First-principles data

[DFT-r2SCAN] rhombohedral InAlPAs (R3m, rhombohedral), -1.5% biaxial strain in (0001), no Poisson relaxation: electron effective mass = 0.33 m_e